Simulation summary

β-Si3N4 [P63/m], C on Si's site next to a vacancy of N, on the N site with 3 Si neighbours at a mean 1.73 Å, net spin 0 μB at charge +1 and 1 μB at charge 0; HSE06 (remark: such barriers missed their lab check, and real ones can be far lower); hole capture barrier Eb (classical, CCD, initial charge state q = 0): 0.92 eV; hole capture barrier from Marcus theory (initial charge state 0): 1.08 eV